{"formula": "CoFe", "sg": "#65", "case": "+2.25% strain applied along the [001] axis", "xc": "SevenNet-l3i5 (machine-learned potential)", "remark": "doubtful: it relaxed to a cell whose proportions differ from the given one's by over 8%", "E_strain [meV/atom]": 1.785, "uniaxial normal stress (compression negative) [GPa]": 3.010}
{"formula": "ZrSnO4", "sg": "#164", "case": "+1.5% biaxial strain in (0001), no Poisson relaxation", "xc": "DFT-LDA", "E_strain [meV/atom]": 7.786, "mean in-plane normal stress in the tension-positive convention [GPa]": 6.204}
{"formula": "rutile (TiO2)", "case": "biaxially strained by +1% in the (001) plane", "xc": "TPSS", "E_strain [meV/atom]": 1.476, "mean in-plane normal stress in the tension-positive convention [GPa]": 3.542}
{"formula": "Be12V", "sg": "I4/mmm", "case": "+1% biaxial strain in the (001) plane, other dimensions held", "xc": "PET-OMat-S (machine-learned potential)", "E_strain [meV/atom]": 1.726, "mean in-plane normal stress in the tension-positive convention [GPa]": 3.295}
{"formula": "Zn4Te3S", "sg": "#8", "case": "+1% strain applied along the [010] axis", "xc": "Stillinger-Weber (force field)", "E_strain [meV/atom]": 0.647, "uniaxial normal stress (compression negative) [GPa]": 0.784}
{"formula": "rhombohedral Sb", "sg": "#166", "case": "+2% biaxial strain in (0001), no Poisson relaxation", "xc": "PBE+D3", "E_strain [meV/atom]": 9.229, "mean in-plane normal stress in the tension-positive convention [GPa]": 2.269}
{"formula": "SnWO5", "sg": "Pm", "case": "-0.5% biaxial strain in the (001) plane", "xc": "PET-OMat-S (machine-learned potential)", "E_strain [meV/atom]": 0.820, "mean in-plane normal stress in the tension-positive convention [GPa]": -1.895}
{"formula": "LaAlO3", "sg": "I4/mcm", "case": "+2% biaxial strain in the (001) plane", "xc": "PET-MAD-S 1.6+D3(BJ) (machine-learned potential)", "E_strain [meV/atom]": 9.693, "mean in-plane normal stress in the tension-positive convention [GPa]": 6.969}
{"formula": "Al6N3PAs2", "sg": "Cm", "case": "-3% uniaxial strain along [001]", "xc": "revPBE+D3(BJ)", "E_strain [meV/atom]": 4.610, "uniaxial normal stress (compression negative) [GPa]": -3.367}
{"formula": "10H-ZnS", "case": "uniaxial strain ∥ [0001]: +4.5%, transverse dimensions constant", "xc": "DFT-LDA", "E_strain [meV/atom]": 17.22, "uniaxial normal stress (compression negative) [GPa]": 6.290}
{"formula": "Ge2SbScTe5", "sg": "#156", "case": "+3.6% biaxial strain in (0001), no Poisson relaxation", "xc": "rVV10", "E_strain [meV/atom]": 21.71, "mean in-plane normal stress in the tension-positive convention [GPa]": 3.121}
{"formula": "KLaSn2O6", "sg": "#123", "case": "biaxially strained by +3% in the (001) plane", "xc": "SevenNet-l3i5 (machine-learned potential)", "E_strain [meV/atom]": 21.22, "mean in-plane normal stress in the tension-positive convention [GPa]": 7.845}
{"formula": "rutile MoO2", "sg": "P42/mnm", "case": "-3% uniaxial strain along [110], other dimensions held", "xc": "MACE-MPA-0 (machine-learned potential)", "E_strain [meV/atom]": 14.40, "uniaxial normal stress (compression negative) [GPa]": -13.20}
{"formula": "TiSi2NbC4", "sg": "P3m1", "case": "-2.4% biaxial strain in the (0001) plane, other dimensions held", "xc": "DFT (PBEsol)", "remark": "doubtful", "E_strain [meV/atom]": 21.53}
{"formula": "AlN", "case": "two-dimensional structure, +1.6% uniaxial strain along the shortest lattice vector, other dimensions fixed", "xc": "DFT (PBEsol)", "E_strain [meV/atom]": 4.725, "2D uniaxial stress σ (positive in tension) [N/m]": 2.250}
{"formula": "Hf2SnSiO8", "sg": "#119", "case": "+2.4% strain applied along the [110] axis", "xc": "r2SCAN meta-GGA", "E_strain [meV/atom]": 2.964, "uniaxial normal stress (compression negative) [GPa]": 3.382}